DFT results

SrPr4Sn15 [P4/mmm], temperature: 1200
functional: PET-OMat
max(α_a, α_b, α_c) − min(α_a, α_b, α_c) for 300–1200 K (MD, universal ML potential): 20.9 10⁻⁶/K

Hf2Zr2O [P4/mmm], temperature: 1200
functional: PET-MAD
max(α_a, α_b, α_c) − min(α_a, α_b, α_c) for 300–1200 K (MD, universal ML potential): 7.6 10⁻⁶/K

SrAl2S4 [Fddd], temperature: 1200
functional: PET-MAD
max(α_a, α_b, α_c) − min(α_a, α_b, α_c) for 300–1200 K (MD, universal ML potential): 15.6 10⁻⁶/K